Calculated properties

At the RPBE level, diffusion of the Al self-interstitial along the Σ11 (113)[1-10] symmetric tilt grain boundary in L12 Al3Sc (remark: not checked against measurements) shows a defect segregation energy, E_seg, from the Al3Sc bulk to the boundary (negative for attraction) of -1.47 eV.
According to PBEsol, diffusion of the Al self-interstitial along the coincidence interface of Al3Sc(111) with N-terminated TiN(111) (1:4 heterointerface supercell, azimuthal angle 0°, misfit strain of -3.4% and -3.4% accommodated in TiN) (remark: the same calculation in r2SCAN missed its lab check; an idealized interface) has a defect segregation energy, E_seg, from the Al3Sc bulk to the boundary (negative for attraction) of -0.59 eV.